Simulation summary

tetragonal Mg2Pt4AlSi3 (P-4m2, No. 115), neutral Pt-on-Si antisite (PtSi) (8-fold site), 40 atoms per supercell, pure elements as reference by PBEsol => E_f -0.8 eV
monoclinic La2NiZnO6 (C2/m, No. 12), neutral La vacancy defect (VLa), 40 atoms per supercell, pure elements as reference by PBEsol => E_f 12.3 eV
cubic CrAsTe (P2_13, No. 198), neutral Te-on-As antisite (TeAs), 24 atoms per supercell, pure elements as reference by r²SCAN => E_f 0.5 eV
rhombohedral Sc4Pd2Al (R-3m, No. 166), neutral Pd vacancy defect (VPd), 28 atoms per supercell, pure elements as reference by WC (remark: doubtful: it includes the strain energy of another functional's geometry) => E_f 2.9 eV
monoclinic ordered Ga0.625Al0.375As0.75Sb0.25 (Pm, No. 6), neutral Al-on-Sb antisite (AlSb) (next to 1 Al and 3 Ga), 32 atoms per supercell, pure elements as reference by LDA (remark: doubtful: it includes the strain energy of another functional's geometry) => E_f 1.7 eV
ordered SnTe0.25S1.75, neutral Sn vacancy defect (VSn) (next to 6 S) in a sheet, 36 atoms per supercell, pure elements as reference by SCAN+rVV10 (remark: doubtful: it includes the strain energy of another functional's geometry) => E_f 4.0 eV
GeSi13 (R3), neutral Si interstitial, 28-atom cell, Si-rich by optB88-vdW (remark: doubtful: it includes the strain energy of another functional's geometry) => E_f 4.5 eV
rhombohedral ordered Hg0.5Cd0.5Se0.5Te0.5 (R3m, No. 160), neutral Te-on-Hg antisite (TeHg), 28 atoms per supercell, pure elements as reference by WC (remark: doubtful: it includes the strain energy of another functional's geometry) => E_f 1.8 eV
trigonal ZnC (P-3m1, No. 164), neutral Zn vacancy defect (VZn), supercell size: 36 atoms, chemical potential limit: C-rich by r²SCAN+rVV10 (remark: doubtful) => E_f 1.0 eV
orthorhombic AuSbTe2 (Cmmm, No. 65), neutral Sb-on-Te antisite (SbTe), 32 atoms per supercell, pure elements as reference by rev-vdW-DF2 (remark: doubtful) => E_f 0.0 eV
tetragonal La5Zn2Te (I4/mcm, No. 140), neutral Zn-on-Te antisite (ZnTe), 32 atoms per supercell, pure elements as reference by r²SCAN => E_f 2.9 eV
LaHfRh2 (P4/mmm), neutral Hf vacancy, 32-atom cell, from the pure elements by HSE06 (remark: doubtful: it includes the strain energy of another functional's geometry) => E_f 3.6 eV
tetragonal In2TeS4 (I4/m, No. 87), neutral In vacancy defect (VIn), 28 atoms per supercell, pure elements as reference by vdW-DF2 (remark: doubtful: it includes the strain energy of another functional's geometry) => E_f 3.0 eV
tetragonal Pt3Cu2Al3 (P4mm, No. 99), neutral Cu-on-Al antisite (CuAl) (next to 6 Al, 4 Cu and 2 Pt), 32 atoms per supercell, pure elements as reference by HSE06 (remark: doubtful: it includes the strain energy of another functional's geometry) => E_f 0.1 eV
hexagonal NpB2 (P6/mmm, No. 191), neutral B vacancy defect (VB), supercell size: 24 atoms, chemical potential limit: B-rich by HSE06 (remark: doubtful: it includes the strain energy of another functional's geometry) => E_f 2.4 eV
Zr3S2Se4, neutral Zr vacancy defect (VZr) (next to 4 S and 2 Se) in a sheet, 27 atoms per supercell, pure elements as reference by mBEEF (remark: doubtful: it includes the strain energy of another functional's geometry) => E_f 6.7 eV
tetragonal La7Bi2SbN2 (I4/mmm, No. 139), neutral O in an interstitial position (O_i), 24 atoms per supercell, pure elements as reference by MACE-MPA-0 (machine-learned potential) => E_f -4.4 eV
tetragonal Pd6CuGa (P4/mmm, No. 123), neutral Pd vacancy defect (VPd) (site 1 of 2), 32 atoms per supercell, pure elements as reference by MACE-MPA-0 (machine-learned potential) => E_f 1.1 eV
tetragonal RuRhCo (I4mm, No. 107), neutral Rh vacancy defect (VRh), 27 atoms per supercell, pure elements as reference by PET-OMat-S (machine-learned potential) => E_f 2.2 eV
trigonal Nb10Si6C (P-31m, No. 162), neutral native Nb interstitial (Nb_i), 34 atoms per supercell, pure elements as reference by PBEsol => E_f 5.0 eV
SrCa5Ag6 (P2/m), neutral Ca vacancy (site 1 of 3), 24-atom cell, from the pure elements by PET-MAD-S 1.6 (machine-learned potential) => E_f 0.8 eV
UFe2B6 (Immm), neutral B interstitial, 27-atom cell, from the pure elements by r²SCAN (remark: doubtful: it includes the strain energy of another functional's geometry) => E_f 3.2 eV
monoclinic SnSi2 (Pm, No. 6), neutral Si vacancy defect (VSi) (site 3 of 8), supercell size: 24 atoms, chemical potential limit: Sn-rich by HSE06 (remark: doubtful: it includes the strain energy of another functional's geometry) => E_f 2.4 eV
tetragonal Nb2Rh9Zn (P4/mmm, No. 123), neutral Zn-on-Nb antisite (ZnNb), 48 atoms per supercell, pure elements as reference by PBEsol => E_f 1.9 eV
orthorhombic KHgC2N2I (Cmcm, No. 63), neutral I-on-Hg antisite (IHg), 28 atoms per supercell, pure elements as reference by PBEsol => E_f 1.9 eV
tetragonal Sr2SnGe2 (P4/mbm, No. 127), neutral Sn-on-Ge antisite (SnGe), 30 atoms per supercell, pure elements as reference by HSE06 (remark: doubtful: it includes the strain energy of another functional's geometry) => E_f 0.1 eV
monoclinic ZnIn5Te8 (C2, No. 5), neutral F in an interstitial position (F_i), 28 atoms per supercell, pure elements as reference by r²SCAN => E_f -4.1 eV
Li3TaO4 (P2/c), neutral Li vacancy (site 6 of 6), 48-atom cell, from the pure elements by vdW-DF (remark: doubtful: it includes the strain energy of another functional's geometry) => E_f 5.1 eV
rhombohedral V2CS (R-3m, No. 166), neutral C vacancy defect (Va_C), 28 atoms per supercell, pure elements as reference by LDA (remark: doubtful: it includes the strain energy of another functional's geometry) => E_f 2.7 eV
triclinic ordered Sn0.3125Ge0.375Si0.3125 (P1, No. 1), neutral Sn vacancy defect (VSn) (site 1 of 5), 32 atoms per supercell, pure elements as reference by PET-MAD-S 1.6 (machine-learned potential) => E_f 2.6 eV
LaZnGa3 (I4mm), neutral Zn interstitial, 25-atom cell, from the pure elements by PBEsol => E_f 2.9 eV
Pt5Sn (Cmmm), neutral Pt vacancy (site 2 of 3), 36-atom cell, Sn-rich by WC (remark: doubtful: it includes the strain energy of another functional's geometry) => E_f 0.9 eV